Calculated properties

Mg at the Σ13 (320)[001] symmetric tilt grain boundary in fcc Cu, substitutional at the most open Cu site, one solute per 0.69 nm² by r²SCAN (remark: this method missed its lab check) → segregation energy ΔE_seg from a bulk Cu substitutional site (negative if bound) -0.72 eV
six-coordinate site of α-AlF3(01-12), ligand transfer F* + Hacac → acac* + HF, which hands acac to a top Al atom (originally bonded to 6 F), 1.92 nm² slab cell by r2SCAN+rVV10 (remark: not checked against measurements; the product has a lower form) → E_rxn, isolated reactants to isolated products -0.71 eV, desorption energy of the volatile product 1.67 eV
unsupported 5-cation-layer (011) slab cleaved from ferroelectric o-Hf0.5Zr0.5O2 (Pca21), [001] polar axis, Hf and Zr on alternating atomic planes, pristine surfaces by r2SCAN+rVV10 (remark: not checked against measurements; it may have no barrier to the lower form; only metastable) → projection of the mid-slab polar displacement onto its bulk direction, normalized by the bulk magnitude 78 %, in-plane cation–anion polar displacement magnitude δ_∥ at the film center 0.243 Å, polar displacement of cations relative to anions at the film center, toward the positive surface 0.081 Å
the aqueous cleavage of the Si-N bond of Si(NH2)3-NHSiH3 (a cluster model of silicon nitride) by water (helped by H2PO4⁻), 3 further explicit waters, etchant at 1 mol/L, associative path by PBE0-D3(BJ)/SMD//B3LYP-D4 (remark: this method missed its lab check) → Gibbs energy ΔG at 25 °C of the third intermediate (an adduct) referenced to infinitely separated reactants -20.7 kJ/mol, free energy of the Si–N bond-breaking transition state TS4 relative to the isolated reactants at 25 °C -6.3 kJ/mol, ΔG(separated reactants → product complex) at 25 °C -29.8 kJ/mol